* reaction RuO(Cp)* → Ru(Cp)* + O* on Ru(0001): harmonic transition-state theory on RPBE//rev-vdW-DF2 log10 of the forward rate constant in s⁻¹ (200 °C) 11.3, log10 of the forward rate constant in s⁻¹ (300 °C) 11.5, log10 of the forward rate constant in s⁻¹ (400 °C) 11.7, log10 of the backward rate constant in s⁻¹ (300 °C, per site at unit coverages) 5.4
* Ir(acac)2* + H* → Ir(acac)* + Hacac* on Ir(211), Hacac: acetylacetone (enol), acac: acetylacetonate: harmonic transition-state theory on rev-vdW-DF2 (remark: this method missed its lab check on barriers; the path may rise further; a lower path, on which other bonds change too, may exist; the barrier may be far too high, as the path may not begin at the reactant's lowest pose; only an estimate, as no saddle converged) log10 of the forward rate constant in s⁻¹ (200 °C, per site at unit coverages) -9.6, log10 of the forward rate constant in s⁻¹ (300 °C, per site at unit coverages) -5.8, log10 of the forward rate constant in s⁻¹ (400 °C, per site at unit coverages) -3.1, log10 of the backward rate constant in s⁻¹ (300 °C, per site at unit coverages) -3.3
* the reaction Mo(cyclo[CCHCHCHCHCH])* → Mo* + cyclo[CCHCHCHCHCH]* on Mo(111): harmonic transition-state theory on r2SCAN+rVV10//rev-vdW-DF2 (remark: the same calculation in rev-vdW-DF2 missed its lab check on barriers; no saddle was found on the path) log10 of the forward rate constant in s⁻¹ (200 °C) 2.4, log10 of the forward rate constant in s⁻¹ (300 °C) 4.5, log10 of the forward rate constant in s⁻¹ (400 °C) 6.1, log10 of the backward rate constant in s⁻¹ (300 °C, per site at unit coverages) 9.7
* AlF_ads + H_ads → Al_ads + HF_ads on the (111) surface of rhodium: harmonic transition-state theory on optB88-vdW//rev-vdW-DF2 (remark: the same calculation in rev-vdW-DF2 missed its lab check on barriers; only an estimate, as no saddle converged) log10 of the forward rate constant in s⁻¹ (200 °C, per site at unit coverages) -11.3, log10 of the forward rate constant in s⁻¹ (300 °C, per site at unit coverages) -6.9, log10 of the forward rate constant in s⁻¹ (400 °C, per site at unit coverages) -3.7, log10 of the backward rate constant in s⁻¹ (300 °C, per site at unit coverages) 12.6